Calculated properties

harmonic transition-state theory on RPBE//rev-vdW-DF2 run on reaction SiH3Cl* → SiH3* + Cl* on Si-terminated CoSi2(111) precovered with 2.7 Me-amd per nm², 1.49 nm² cell, Me-amd: N,N'-dimethylacetamidinate (remark: the layer has a lower arrangement that the search missed; the saddle is mainly another motion than the bond's breaking; the reactant is unbound in this method, so this means little) finished: log10 of the forward rate constant in s⁻¹ (200 °C) = -1.8, log10 of the forward rate constant in s⁻¹ (300 °C) = 0.5, log10 of the forward rate constant in s⁻¹ (400 °C) = 2.2
harmonic transition-state theory on optB88-vdW//rev-vdW-DF2 run on Ru(dmbd)(CO)3(ads) → Ru(CH3C(CH)C(CH2)CH3)(CO)3(ads) + H(ads) on Ru(0001) bearing 3.8 NH per square nanometre, 1.59 nm² cell, dmbd: 2,3-dimethylbutadiene (remark: the same calculation in rev-vdW-DF2 missed its lab check on clean surfaces' barriers; a ligand is bound by another atom than usual; DFT didn't follow the whole path; may be too fast, as any rise to the separated fragments isn't counted) finished: log10 of the forward rate constant in s⁻¹ (200 °C) = 8.4, log10 of the forward rate constant in s⁻¹ (300 °C) = 9.3, log10 of the forward rate constant in s⁻¹ (400 °C) = 10.0